Calculated properties

When Au4/Ti(0001) (unreacted on the surface) is calculated with RPBE (remark: the same calculation in r2SCAN+rVV10 missed its lab check; the slab's magnetism may be an artefact), the energy of the heaped or upright form less the flat-lying form is 1.71 eV.

We ran r2SCAN with HSE06 band edges on a Sn-for-Ti substitution in tetragonal barium metatitanate (μi = μi(pure element) for every species) (remark: the perfect host is probably unstable at 0 K; not checked against measurements) and found that its defect formation energy with EF halfway between the VBM and CBM is 4.81 eV and its preferred defect charge q with the electron chemical potential at mid-gap is 0.00 e.

We ran DFT (PBEsol) on randomly placed Cu atoms on Al sites in RhAl (Pm-3m) (2.8 per 100 lattice sites, or 6% of the Al sites) and found that its DOS at EF is 0.15 states/(eV atom).

When a two-quintuple-layer α-In2Se3 slab (tetrahedral sides adjoining the van der Waals gap) during interlayer slip from AcBbA-BcCaB to AcBbA-CaAbC (biaxial strain of +2%, stacking sequence read from the bottom up, capital letters denote anions) is calculated with optB86b-vdW (remark: not checked against measurements; a layer's own planes slip at some shifts, so it may keep its form only by symmetry; sensitive to the choice of valence shells), the energy per unit length of a shear soliton (FK model) is 0.650 eV/nm, the tensile domain wall energy (Frenkel-Kontorova model) is 1.165 eV/nm and the FK-model width of a tensile domain boundary is 5.63 nm.

When gaseous Ru(chd)⁻ (anion of: (1,3-cyclohexadiene)ruthenium) is calculated with ωB97M-V//ωB97X-D3(BJ), the GS spin multiplicity is 2.

We ran r2SCAN+rVV10 on SiMe3Cl adsorbed on fluorinated rutile SnO2(110), with 4.7 terminal F and 4.7 bridging F per nm² (0.78 intact molecules per nm²) and found that its E_def,surf is 0.02 eV, its E_def(adsorbate) is 0.01 eV, its E_int between the deformed adsorbate and surface is -0.55 eV and its nonlocal vdW term of the adsorption energy is -0.30 eV.

When the reaction Mo(PhEt)2 → C16H19Mo* + H* (by C-H scission; Mo(PhEt)2 = bis(ethylbenzene)molybdenum) at a full inhibitor layer of ethanol (bound by EtOH → C2H5O* + ½ H2; 5.9 per nm²) on pristine Mo(110) (supercell area of 1.54 nm²) is calculated with r2SCAN+rVV10 (remark: not checked against measurements; an unconfirmed saddle), the apparent activation energy relative to the separated reactants is 0.64 eV, the activation barrier relative to the adsorbed state is 1.14 eV and the inhibitor-induced shift in transition-state energy (inhibited minus uninhibited surface, each at its best site) is 4.17 eV.

When a free-standing (211) film of 5 cation layers cut from antipolar orthorhombic (Pbca) HfO2 (indexed on a 10.0 × 5.2 × 5.0 Å cell, at +3% biaxial strain, bare) is calculated with one-shot HSE06 on r2SCAN+rVV10 orbitals and geometries (remark: not checked against measurements), the specific surface energy (mean of both faces, relative to the equally strained crystal) is 1.33 J m-2, the relative energy (unstrained monoclinic P21/c bulk taken as zero) is 519.7 meV per cation and the energy of the bulk counterpart under the same strain above the strain-free bulk P21/c phase is 125.4 meV per cation.

We ran harmonic transition-state theory on r2SCAN+rVV10//rev-vdW-DF2 on the reaction Mo(NH2)Br3* → Mo(NH2)Br2* + Br* on Mo/N-terminated β-Mo2N(001) (remark: the same calculation in rev-vdW-DF2 missed its lab check on barriers) and found that its lg(k_rev/s⁻¹) at 300 °C, site-normalised, unit coverages is 8.0.

We ran RPBE-D3//r2SCAN+rVV10 on XeF2 adsorbed on the hydroxylated anatase TiO2 (001) surface (4.7 terminal OH nm⁻²) (0.78 intact molecules per nm²) (remark: not checked against measurements; the real surface's reconstruction is left out; at best metastable, as a reacted form is lower in r2SCAN+rVV10) and found that its adsorption energy (negative if bound) is -0.33 eV.

We ran r2SCAN+rVV10 on tetragonal (P42/nmc) HfO2 co-doped with 3.12 at.% Al and 3.12 at.% Nb (cation basis) (stress-free, Hf30AlNbO64 SQS supercell, one configuration) and found that its Q_Bader(Al), mean is 2.59 e, its Q_Bader(Hf), mean is 2.74 e, its Q_Bader(Nb), mean is 2.86 e and its Q_Bader(O), mean is -1.37 e.

We ran rev-vdW-DF2 on the reaction CH3CCHC* → CH2CCHC* + H* on Al-terminated θ-CuAl2(001) and found that its carbon-hydrogen distance in the activated complex (bond being broken) is 1.77 angstrom, its abs(ν_imag) at the TS, rigid slab is 716 cm⁻¹, its Bader charge on the adsorbate in the transition state (net) is -3.11 e and its ZPE difference between transition state and initial state is -0.17 eV.